Computed values

Task: estimate the rev-vdW-DF2 result for the reaction MoO2Cl2* + Si* → MoO2Cl* + SiCl* on Mo(321) (remark: this method missed its lab check).
Answer: activation energy E$_a$ (reference: reactants adsorbed separately) 1.14 eV

Task: estimate the r2SCAN + SOC + Boltzmann transport with a constant relaxation time result for Al1 La1 Pt1 in Pnma, No. 62 (r²SCAN meta-GGA geometry, axes labelled c, a, b from longest to shortest) (remark: the same calculation in r2SCAN missed its lab check on Hall coefficients for a constant mean free path; the mean Hall coefficient's sign depends on the scattering that is assumed).
Answer: normal Hall coefficient at 295 K (low field along a, negative for n-type conduction) 6.22 ×10⁻¹⁰ m³/C, ordinary R$_H$ (B ∥ b, B → 0, 295 K) -2.61 ×10⁻¹⁰ m³/C, ordinary Hall coefficient R$_0$ in the low-field limit (T = 295 K, H ∥ c, negative for electrons) 8.75 ×10⁻¹⁰ m³/C and directionally averaged low-field Hall coefficient R$_0$ at T = 295 K 4.12 ×10⁻¹⁰ m³/C

Q: What does DD-r2SCAN give for Re at the Si position in low quartz (silicon dioxide) (total magnetic moment 4 μB for q = -1 and 3 μB for q = -2, metastable configuration at q = -1) (remark: a lower electronic state was found; one vibration describes it poorly; such barriers missed their lab check, and real ones can be far lower)?
A: The classical barrier to electron trapping by the defect in charge state -1, from configuration-coordinate curves is 0.05 eV, the electron capture barrier from Marcus theory (initial charge state -1) is 0.05 eV and the Marcus barrier for hole capture in charge state -2 is 2.21 eV.

Task: estimate the PBE0-D3(BJ) result for gaseous W(O)Et4.
Answer: molecular dipole moment 2.50 D, highest occupied molecular orbital (HOMO) energy -6.76 eV, theoretical HOMO-LUMO separation 4.95 eV, ZPE correction to the electronic energy 689.1 kJ mol⁻¹, standard absolute molar entropy, 298 K 524 J/(mol K) and harmonic frequency of the strongest IR band 1030 cm^-1

Q: What does HSE06 give for O in an interstitial position neighboring a substitutional S dopant in silicon-I (charge +1, spin 1/2, about C1 symmetry, nucleus: Si with 3 Si at 2.31 to 2.32 Å, with the most spin) (remark: the isotropic part lacks core polarization)?
A: The weakest principal silicon-29 hyperfine coupling is -132 MHz, the ²⁹Si principal hyperfine coupling constant (intermediate in magnitude) is -132 MHz and the ²⁹Si principal hyperfine coupling constant of largest magnitude is -291 MHz.

Task: estimate the r2SCAN result for the 14 non-hydroxyl O atoms (those within 4 Å of the defect) at interstitial H (charge +1; as a hydroxyl; nearest metals Ga at 2.4 Å, In at 2.6 Å, In at 2.8 Å, Zn at 2.9 Å and Ga at 3.1 Å) in InGaZnO$_4$ quenched into the amorphous state at 270 K ps⁻¹ (remark: not checked against measurements; a learned potential made the glass; without the cell's charged background, about 0.2 eV higher per unit of positive charge).
Answer: mean initial-state chemical shift in O 1s binding energy with respect to the same sites in the defect-free host 0.14 eV

Task: estimate the r2SCAN-D4/SMD//B3LYP-D4 result for Si-Si scission by NH$_2$O⁻(aq) (Si model cluster: SiH$_2$(SiH$_3$)-SiH$_3$) (1 M etchant, 3 more waters treated explicitly, associative channel) (remark: this method missed its lab check).
Answer: free energy of the pre-reaction complex with respect to the isolated reactants at 25 °C 21.9 kJ mol⁻¹, Gibbs free energy of the first transition state (Si-O bond formation) relative to the separated reactants at 25 °C 24.5 kJ mol⁻¹, G(first intermediate, adduct) − G(separated reactants) at 25 °C 10.5 kJ mol⁻¹, Gibbs free energy of TS2 (Si–Si bond cleavage) relative to the separated reactants at 25 °C 55.7 kJ mol⁻¹, ΔG of the second intermediate vs. separated reactants (bond broken, new group bound to the center, 25 °C) 53.7 kJ mol⁻¹ and TS3 free energy referenced to the free reactants (H transfer, 25 °C) 64.9 kJ mol⁻¹

Task: estimate the HSE06 on r2SCAN+rVV10 geometries result for layered hexagonal phase of AlN with a scandium cation fraction of 16.7%, constrained to stay flat (lattice-matched in plane to wurtzite (0001), biaxially strained by +1%, one SQS supercell (Al$_{40}$Sc$_8$N$_{48}$)) (remark: not checked against measurements).
Answer: ΔE relative to the wurtzite film 257.3 meV per formula unit

Q: What does transition-state theory on r2SCAN+rVV10 (no better than guessing on published processes) give for the initial uptake of bis(ethylcyclopentadienyl)ruthenium with no inhibitor on clean Cu(111) vs. SiOCH modelled as methylated a-SiO$_2$ with 2.8 Si-CH$_3$/nm² and 1.4 OH/nm² (at 10 Pa precursor) (remark: this method missed its lab check on sticking probabilities; first steps on ideal surfaces, not a film's selectivity; one patch of a glass that a learned potential made; the limits are for a further step that takes 1 s or no time; the slab may have a lower form; this approach missed its lab check on selectivity; uptake on Cu(111) may be too high; uptake on SiOCH may be too high)?
A: The lower estimate of log10 of the relative uptake rate, Cu(111) vs. SiOCH, at T = 150 °C is 16.4 and the upper limit of log10(R_Cu(111)/R_SiOCH) for uptake at 150 °C is 22.8.

Q: What does r2SCAN + SOC + Boltzmann transport with a constant relaxation time give for Ca2Os3B5 in C2 (r2SCAN structure, axes b < c < a) (remark: the same calculation in r2SCAN missed its lab check on Hall coefficients for a constant mean free path; the mean Hall coefficient's sign depends on the scattering that is assumed)?
A: The directionally averaged low-field Hall coefficient R$_0$ at T = 295 K is 0.943 ×10⁻¹⁰ m³/C.

Task: estimate the r2SCAN on r2SCAN+rVV10 geometries result for a free-standing (001) film of 6 cation layers cut from anatase (I41/amd) TiO2 (2×2 cell, with 3 H2O taken up on each face per 57 Å² cell) (remark: the same calculation in r2SCAN+rVV10 missed its lab check).
Answer: surface energy (mean of both faces, relative to the crystal and free H2O at 0 K) 0.17 J/m^2 and E$_{ads}$ per H$_2$O on the clean slab (negative if exothermic) -1.199 eV

Q: What does rev-vdW-DF2 give for trisilylamine adsorbed on Ru(0001), with a quarter layer of O in hcp hollows (2×2) (0.99 intact molecules per nm²) (remark: at best metastable, as a reacted form is lower in r2SCAN+rVV10)?
A: The shortest bond length between an H atom of the adsorbate and an Ru atom of the surface is 1.86 Å.

Task: estimate the B3LYP-D4/C-PCM with no outer waters result for the aqueous species ZnF$_2$(OH)(H$_2$O)⁻ (T-4 geometry, singlet spin state).
Answer: highest ν$_{harm}$ 3820 cm^-1

Q: What does RPBE//rev-vdW-DF2 give for the reaction SiHCl* → SiH* + Cl* on Ru/Si-terminated CsCl-type RuSi(110) (remark: the saddle has no imaginary mode on a rigid slab; the top lies below the separated reactants or products)?
A: The activation energy (E$_a$) relative to the adsorbed reactant state is 0.74 eV.

Task: estimate the harmonic transition-state theory on optB88-vdW//rev-vdW-DF2 result for CH$_3$CHCH(a) → CH$_3$CCH(a) + H(a) on Al$_3$Sc(111)-Al/Sc (remark: the same calculation in rev-vdW-DF2 missed its lab check on barriers).
Answer: lg(k$_{fwd}$/s⁻¹) at 200 °C 8.4, lg(k$_{fwd}$/s⁻¹) at 300 °C 9.0, lg(k$_{fwd}$/s⁻¹) at 400 °C 9.5 and log10 of the reverse rate constant in s⁻¹ at 300 °C, per site at unit coverages 5.8

Q: What does transition-state theory on ωB97M-V//r2SCAN+rVV10 give for the reaction O-H* + Hf(OtBu)4 → O-Hf(OtBu)3* + tBuOH (Hf(OtBu)4 = tetrakis(tert-butoxo)hafnium) at a full inhibitor layer of trimethoxy(propyl)silane (bound by Si(nPr)(OMe)3 + H* → SiC5H13O2* + CH4O; 2.5 per nm²) on OH-terminated amorphous HfO$_2$ (6.7 OH nm⁻²) (lateral cell area 1.19 nm², under 10 Pa of gas) (remark: not checked against measurements; crowded by its periodic images; from a constrained structure, not a true saddle; one patch of a glass that a learned potential made; with estimated vibrations)?
A: The log10 k$_{fwd}$ (k$_{fwd}$ in s⁻¹, adsorbed reactant) at 250 °C is -30.8.

Q: What does RPBE//rev-vdW-DF2 give for SiF adsorbed on Si-terminated PtSi(011) (axes b < a < c) (remark: the same calculation in rev-vdW-DF2 missed its lab check)?
A: The formation energy taking HF(g), SiH$_4$(g) and H$_2$(g) as reference states is -1.00 eV.

Q: What does optB88-vdW//rev-vdW-DF2 give for the reaction Ti(CH$_3$)$_2$* + H* → Ti(CH$_3$)* + CH$_4$* on the N/Ti-terminated TiN(100) surface (remark: this method puts whole depositions too far uphill)?
A: The surface reaction energy ΔE, each adsorbate in its own cell is 0.41 eV.

Q: What does r2SCAN + Boltzmann transport with electron-phonon scattering give for Heusler Rh2CuSn in Fm-3m (remark: this method missed its lab check on Hall coefficients for a constant mean free path)?
A: The ordinary Hall coefficient R$_0$ in the weak-field limit at 295 K (negative for electron-like carriers) is 3.24 ×10⁻¹⁰ m³/C and the Hall mobility limited by electron-phonon scattering at T = 295 K is 70 cm²/(V s).

Task: estimate the PBEsol result for Ge-substituted anatase TiO$_2$ (3 Ge on Ti sites per 8 formula units) (single SQS, zero stress, space group P2, ideal anatase axes with a ≤ b) (remark: the same calculation in r2SCAN+rVV10 missed its lab check).
Answer: soft-mode frequency (E ∥ a) 192 cm^-1, soft phonon frequency for polarization along b 192 cm^-1, soft-mode frequency along the c axis 308 cm^-1, relative contribution of the soft mode to the lattice dielectric constant along a 0.13, soft-mode fraction of the ionic dielectric constant along b 0.13 and proportion of the ionic dielectric response along c arising from the soft phonon 0.14

Q: What does r2SCAN+rVV10 give for the reaction Zn(OCH3)2* → Zn vacancy + Zn(OCH3)2(g) at a top Zn atom (originally bonded to 4 F and 1 O) on fluorinated wz-ZnO(10-10), 11.9 F nm⁻² (surface unit cell of 1.34 nm²) (remark: not checked against measurements; the surface is metastable, as it has a lower form)?
A: The energy required for desorption of the etch product is 3.51 eV.

Q: What does optB88-vdW//rev-vdW-DF2 give for the reaction Ni(EtCp)2* → Ni(cyclo[C(CHCH3)CHCHCHCH])(EtCp)* + H* on Al/Ni-terminated NiAl(110) precovered with 12.2 Al per nm² (1.64 nm² surface supercell) (remark: the same calculation in rev-vdW-DF2 missed its lab check on clean surfaces' barriers)?
A: The activation energy (E$_a$) relative to the adsorbed reactant state is 1.15 eV and the apparent activation barrier, referenced to the gas-phase reactant is -0.54 eV.

Task: estimate the r2SCAN+rVV10 result for the polar o-phase of ZrO$_2$ (Pca2₁) ((011) film, biaxial in-plane strain of -1%).
Answer: density 6.104 g cm⁻³ and effective polar phonon frequency ω$_{eff}$ 314 cm^-1

Task: estimate the r2SCAN result for S substituting for Ni at the metastable form of the coincidence interface of Si-terminated NiSi2(111) with O-terminated α-quartz SiO2(0001) (substituting for Ni 1.2 Å from the interface plane, one solute atom per 0.88 nm², matched at 7:4 surface cells, rotated by 19.1°, SiO$_2$ strained by 2.4% and 2.4%) (remark: not checked against measurements; an idealized interface, with no sites tried inside the SiO2; the partner has distorted; the clean interface may be only metastable; the solute relaxes over 1 Å off that site).
Answer: ΔE$_{seg}$ from a substitutional site in bulk NiSi$_2$ (negative = attractive) -3.78 eV

Q: What does r2SCAN+rVV10 give for B(OEt)3 adsorbed on bare Cu(111) (0.67 intact molecules per nm²) (remark: this method missed its lab check)?
A: The binding energy to the surface (negative if bound) is -1.11 eV.

Task: estimate the harmonic transition-state theory on r2SCAN+rVV10//rev-vdW-DF2 result for scission of AlClI* into AlCl* and I* on γ-TiAl(110) terminated by Al (remark: the same calculation in rev-vdW-DF2 missed its lab check on barriers; the slab's lower magnetic state isn't used).
Answer: lg(k$_{fwd}$/s⁻¹) at 200 °C 10.2, lg(k$_{fwd}$/s⁻¹) at 300 °C 10.6, lg(k$_{fwd}$/s⁻¹) at 400 °C 10.9 and log10 of the reverse rate constant in s⁻¹ at 300 °C, per site at unit coverages 11.6

Q: What does scalar-relativistic Hartree-Fock give for a neutral Y atom interacting with a neutral Nb atom in vacuum (lowest-energy state found, zero impact parameter, as a function of c.m. collision energy) (remark: not checked against measurements)?
A: The closest-approach distance at 3000 eV is 0.4664 Å.

Task: estimate the HSE06 result for a N-on-Ga antisite in hexagonal gallium(III) nitride (charge +3, spin 1/2, about Cs symmetry, nucleus: Ga with 4 N at 1.92 to 1.95 Å, 1.92 Å from the atom with the most spin, mean of 2 alike) (remark: the isotropic part lacks core polarization).
Answer: gallium-69 hyperfine parameter along the principal axis of weakest coupling -109 MHz, intermediate-magnitude principal value of the ⁶⁹Ga hyperfine tensor -109 MHz and principal value of A(⁶⁹Ga) with the greatest magnitude -112 MHz